Simulation summary

With r2SCAN+U, we obtain for MnNbO4 (P2/c, no. 13) a calculated energy band gap of 0.8 eV.